Calculated properties

Q: What does r²SCAN+D3(BJ)-ATM give for NbWS4 in P-6m2, No. 187?
A: The N(E) within ~0.2 eV of E_F is 0.425 states/eV per atom.

Task: estimate the r2SCAN result for LiHgCl3 in Pm-3m, No. 221.
Answer: N(E) within ~0.2 eV of E_F 0.035 states/eV per atom

Q: What does PBEsol give for PbZnSeTe in R3m, No. 160?
A: The N(E) within ~0.2 eV of E_F is 0.103 states/eV per atom.

Task: estimate the PBEsol result for Sc3TiO6 in P-62m, No. 189 (on the lattice of Y3TiO6).
Answer: N(E) within ~0.2 eV of E_F 0.646 states/eV per atom, spin polarization near E_F 43.06 % and largest on-site spin moment 0.300 μB

Task: estimate the r2SCAN result for MnFePtNi5 in P4/mmm, No. 123.
Answer: N(E) within ~0.2 eV of E_F 0.470 states/eV per atom, spin polarization near E_F -33.32 % and largest on-site spin moment 3.711 μB

Q: What does PBEsol give for ZnSiSb2 in P4/mmm, No. 123 (remark: doubtful)?
A: The N(E) within ~0.2 eV of E_F is 0.455 states/eV per atom.

Q: What does r2SCAN give for B2 MgY in Pm-3m?
A: The N(E) within ~0.2 eV of E_F is 1.135 states/eV per atom and the Fermi velocity averaged over the Fermi surface is 3.452 10⁵ m/s.

Q: What does r2SCAN give for hcp rhodium (+1% uniaxial strain along [0001])?
A: The N(E) within ~0.2 eV of E_F is 1.641 states/eV per atom, the energy relative to the unstrained structure is 1.411 meV atom⁻¹ and the uniaxial tensile stress (negative in compression) is 2.957 GPa.

Task: estimate the LDA result for B2 nickel monoaluminide (+2% uniaxial strain along [111]).
Answer: N(E) within ~0.2 eV of E_F 0.398 states/eV per atom, Fermi velocity averaged over the Fermi surface 7.228 10⁵ m/s, energy relative to the unstrained structure 4.904 meV atom⁻¹ and uniaxial tensile stress (negative in compression) 6.615 GPa

Task: estimate the LDA result for MnRuCo2Sn2 in P-3m1 (on the lattice of MnRuCo2Ge2).
Answer: N(E) within ~0.2 eV of E_F 0.440 states/eV per atom, spin polarization near E_F 53.38 % and largest on-site spin moment 2.949 μB

Task: estimate the PBE result for PtNiSi2 in Pmc2_1, No. 26.
Answer: N(E) within ~0.2 eV of E_F 0.247 states/eV per atom

Task: estimate the r2SCAN result for CdIn2GeO6 in P-6m2, No. 187 (on the lattice of ZnIn2GeO6).
Answer: N(E) within ~0.2 eV of E_F 0.085 states/eV per atom

Q: What does PBEsol give for Na in Im-3m?
A: The N(E) within ~0.2 eV of E_F is 0.458 states/eV per atom, the Fermi velocity averaged over the Fermi surface is 10.71 10⁵ m/s, the G_Hill is 2.81 GPa, the modulus of elasticity (Hill average) is 7.54 GPa, the elastic stiffness coefficient c11 is 8.86 GPa and the elastic stiffness coefficient c12 is 7.41 GPa.
In the lab, it shows a shear modulus of 2.53 GPa, a Young's modulus of 6.8 GPa (bcc, 298 K), a C11 of 7.68 GPa (bcc, single crystal, 298 K) and a C12 of 6.22 GPa (bcc, single crystal).

Task: estimate the LAK result for Re2Cr in P-3m1, No. 164.
Answer: N(E) within ~0.2 eV of E_F 0.914 states/eV per atom

Task: estimate the rVV10 result for SbBN2 in P-6m2.
Answer: N(E) within ~0.2 eV of E_F 0.468 states/eV per atom and Fermi velocity averaged over the Fermi surface 4.765 10⁵ m/s

Task: estimate the vdW-DF-cx result for SnGeSe4 in P2/m, No. 10 (+1.5% biaxial strain in the (100) plane) (remark: doubtful).
Answer: N(E) within ~0.2 eV of E_F 0.191 states/eV per atom

Q: What does PBE give for TaNb3Bi4 in Pmm2, No. 25 (+1% uniaxial strain along [001]) (remark: doubtful)?
A: The N(E) within ~0.2 eV of E_F is 0.313 states/eV per atom.

Q: What does PBE give for InAlPSb in R3m (on the lattice of InAlAsSb)?
A: The N(E) within ~0.2 eV of E_F is 0.476 states/eV per atom.

Q: What does LDA give for ZrMoC2 in P4/mmm (+2.25% uniaxial strain along [001])?
A: The N(E) within ~0.2 eV of E_F is 0.432 states/eV per atom and the Fermi velocity averaged over the Fermi surface is 6.141 10⁵ m/s.

Task: estimate the TPSS result for molybdenum mononitride in P6_3/mmc, No. 194 (-0.8% biaxial strain in the (0001) plane).
Answer: N(E) within ~0.2 eV of E_F 0.358 states/eV per atom

Q: What does r2SCAN give for BaCu3Ga4 in P4/mmm, No. 123 (+1.5% biaxial strain in the (001) plane)?
A: The N(E) within ~0.2 eV of E_F is 0.422 states/eV per atom.

Q: What does rSCAN give for TiVSiGe in Pmm2, No. 25?
A: The N(E) within ~0.2 eV of E_F is 0.562 states/eV per atom.

Q: What does PBEsol give for Mo3RuPt2Si3 in P3m1, No. 156?
A: The N(E) within ~0.2 eV of E_F is 0.400 states/eV per atom.

Q: What does PBEsol give for fluorite-type PtSn2 in Fm-3m (-1.6% biaxial strain in the (001) plane)?
A: The N(E) within ~0.2 eV of E_F is 0.338 states/eV per atom, the Fermi velocity averaged over the Fermi surface is 8.895 10⁵ m/s, the energy relative to the unstrained structure is 4.614 meV atom⁻¹ and the half-trace of the in-plane stress tensor (compression negative) is -2.244 GPa.

Q: What does r²SCAN+rVV10 give for ZrTi2Si2Ge in Cmmm, No. 65?
A: The N(E) within ~0.2 eV of E_F is 0.498 states/eV per atom.

Q: What does r2SCAN give for Co3Ag in Pmmm, No. 47 (-1.5% biaxial strain in the (001) plane)?
A: The N(E) within ~0.2 eV of E_F is 0.948 states/eV per atom, the Fermi velocity averaged over the Fermi surface is 3.250 10⁵ m/s, the spin polarization near E_F is -71.84 % and the largest on-site spin moment is 1.895 μB.

Task: estimate the revPBE result for TaGe in P6_3/mmc, No. 194.
Answer: N(E) within ~0.2 eV of E_F 0.481 states/eV per atom

Task: estimate the PBE result for Ti3NbC4 in R-3m, No. 166.
Answer: N(E) within ~0.2 eV of E_F 0.257 states/eV per atom

Task: estimate the LDA (VWN) result for SbTe in P6_3/mmc, No. 194 (started as wurtzite).
Answer: N(E) within ~0.2 eV of E_F 0.730 states/eV per atom and Fermi velocity averaged over the Fermi surface 5.095 10⁵ m/s

Task: estimate the PW91 result for In3AsSb2 in P3m1 (remark: doubtful).
Answer: N(E) within ~0.2 eV of E_F 0.037 states/eV per atom

Q: What does PBEsol give for W2O3Se3 in Cmm2, No. 35 (on the lattice of W2O3S3)?
A: The N(E) within ~0.2 eV of E_F is 0.055 states/eV per atom.

Task: estimate the PBE+D3 result for InBP2 in R3m, No. 160 (-1% biaxial strain in the (0001) plane).
Answer: N(E) within ~0.2 eV of E_F 0.103 states/eV per atom, energy relative to the unstrained structure 1.681 meV atom⁻¹ and half-trace of the in-plane stress tensor (compression negative) -1.352 GPa